According to Stillinger-Weber (force field), Zn2Cd2S3Se (space group P3m1, no. 156) (+1% uniaxial strain along [0001]) has a strain-induced change in total energy of 0.796 meV atom⁻¹ and a uniaxial stress (+ tensile, − compressive) of 1.130 GPa.
According to PET-OMat-S (machine-learned potential), Sn2PdPt (space group P-3m1, no. 164) has a compression modulus of 108 GPa.